Computed values

When ordered Mg0.5Zn0.5O in R-3m, no. 166 is calculated with rigid-ion Morse (force field), the energy relative to the Pmm2 structure is -0.57 meV/atom.
We ran PBEsol on Pb2ZrTiO6 in P4mm and found that its energy relative to the Pmm2 structure is -9.18 meV/atom.
When Ta2O5 (tantala) in I4/mmm, no. 139 is calculated with PBEsol, the energy relative to the Pmm2 structure is 117.3 meV/atom.
When Ba2ZrTiO6 in Pmm2, no. 25 (relaxed from Pm) is calculated with rigid-ion Morse (force field), the energy relative to the Pmm2 structure is 0.00 meV/atom.
When BaSrZr2O6 in P4/mmm, no. 123 is calculated with optB88-vdW (remark: doubtful: it includes the strain energy of another functional's geometry), the energy relative to the Pmm2 structure is -0.02 meV/atom.
We ran PBE on ordered SnS0.5Se0.5 in P4/mmm, no. 123 and found that its energy relative to the Pmm2 structure is 4.07 meV/atom.
When wurtzite Si0.5Ge0.5 in P6_3mc, no. 186 is calculated with PBEsol, the energy relative to the Pmm2 structure is 11.22 meV/atom.
When 3C-silicon carbide is calculated with MS2 (remark: doubtful: it includes the strain energy of another functional's geometry), the energy relative to the Pmm2 structure is -1137 meV/atom.
When CoAl (cobalt aluminide) in Pmm2, no. 25 (relaxed from Pm) is calculated with LDA (remark: doubtful: it includes the strain energy of another functional's geometry), the energy relative to the Pmm2 structure is 0.23 meV/atom.
When MoRe3 in P63/mmc is calculated with revPBE (remark: doubtful: it includes the strain energy of another functional's geometry), the energy relative to the Pmm2 structure is -2.24 meV/atom.
We ran LDA on FeCo3 in P4/mmm (remark: doubtful: it includes the strain energy of another functional's geometry) and found that its energy relative to the Pmm2 structure is -3.86 meV/atom.
When Sr2SnPbO6 in I4/m, no. 87 is calculated with r2SCAN (remark: doubtful: it includes the strain energy of another functional's geometry), the energy relative to the Pmm2 structure is -71.33 meV/atom.
When Sr2ZrTiO6 in I4/m, no. 87 is calculated with r2SCAN+rVV10 (remark: doubtful: it includes the strain energy of another functional's geometry), the energy relative to the Pmm2 structure is -33.43 meV/atom.
When Nb2O5 (niobium(V) oxide) in I4/mmm, no. 139 is calculated with PBE+D2 (remark: doubtful: it includes the strain energy of another functional's geometry), the energy relative to the Pmm2 structure is 136.2 meV/atom.
We ran EAM (force field) on B2 CoFe and found that its energy relative to the Pmm2 structure is 5.19 meV/atom.
We ran PBE on Pb2HfTiO6 in R3m, no. 160 (remark: doubtful: it includes the strain energy of another functional's geometry) and found that its energy relative to the Pmm2 structure is 6.07 meV/atom.
We ran PBEsol on K2TaNbS6 in Fm-3m (remark: doubtful: it includes the strain energy of another functional's geometry) and found that its energy relative to the Pmm2 structure is -16.66 meV/atom.
We ran PBEsol on ordered PbS0.5Se0.5 in R-3m, no. 166 and found that its energy relative to the Pmm2 structure is -8.72 meV/atom.